Formula  Space group  Method  Modulus of rigidity (G) [GPa]  Elastic modulus [GPa]
LiAgTiF6  P321  r²SCAN  11  30